| Compound | Case | Theory | Remark | Heat of solution relative to bulk Re [eV] |
|---|---|---|---|---|
| Re_i in amorphous Ta2N | starting positions at the largest voids, after relaxation, mean over sites | r2SCAN | not checked against measurements; a learned potential made the glass | 0.59 |